First-principles data

r2SCAN+rVV10 predicts that CO2 adsorbed on dried amorphous SiO2, with strained, exposed Si and 1.4 free OH per nm² (coverage 0.69 per nm², intact) (remark: one small patch, and a learned potential made the glass; the surface is metastable, as it has a lower form; at best metastable, as a reacted form is lower in r2SCAN+rVV10) has a shortest hydrogen bond (O-H···O, from the surface's H to the acceptor) of 2.21 Å and a largest change in C-O bond length on adsorption of 0.004 Å.